Calculated properties

| crystal | space group | case | theory | remark | surface energy [J/m2] |
|---|---|---|---|---|---|
| YSiSe3 | P21/c | (10-2) surface | r2SCAN+rVV10 | - | 0.5 |
| ZrFeIr | Imma, no. 74 | (101) slab | r²SCAN | - | 2.5 |
| In2O(PO4) | P-1, no. 2 | (10-2) slab | r²SCAN | - | 0.7 |
| SrBe8Cd7Si16As32 | I-4, no. 82 | (102) slab | r²SCAN | - | 0.7 |
| TlLaTe4 | P4/nbm | (001) surface | r2SCAN+rVV10 | may be polar | 0.5 |
| LaZn3As3 | Pnma, no. 62 | (100) slab | r2SCAN+D4 | - | 0.6 |
| Ti5Hg3 | P4/mmm, no. 123 | (103) slab | r²SCAN | - | 1.6 |
| HfPtZn2 | Cmcm, no. 63 | (110) slab | r²SCAN | - | 1.5 |
| Cd3Zn12RuSe16 | I-42m, no. 121 | (110) slab | r²SCAN | - | 0.7 |
| CuPt5Se8 | F-43m | (111) surface, another cut | r²SCAN | - | 0.6 |
| ScSb15Br48 | Cm | (10-1) surface | r2SCAN+rVV10 | - | 0.2 |
| Ba2YPaO6 | Fm-3m, no. 225 | (210) slab | r²SCAN | - | 1.1 |